First-principles data

NbW2CN2 [C2]
functional: DFT (PBEsol)
shortest distance between two atoms: 2.181 Å

monoclinic strontium calcium oxide SrCa3O4 [C2/m], (010) surface, 3.4 Å thick
functional: DFT (PBEsol)
ionization potential: 3.7 eV